formula  case  theory  remark  harmonic wavenumber (intensity-weighted mean) [cm-1]
amorphous SiO2 with 4.1 OH per nm²  band of the Si-O stretch of OH bonded to Si (mixed with the motion of the slab's own bonds; 2 modes per cell) at the reacting site after the step O-H* + Si(nPr)(OMe)3 → O-Si(nPr)(OMe)2* + MeOH, 1.5 nm² cell  rev-vdW-DF2  such values missed their lab check in r2SCAN+rVV10; one small patch, and a learned potential made the glass; the product may have lower forms; less sure, as it couples to atoms that were held  932